Simulation summary

orthorhombic ordered MnAl0.5Ga0.5Ge (Imma) by DFT-LDA -> V/N 14 Å3/atom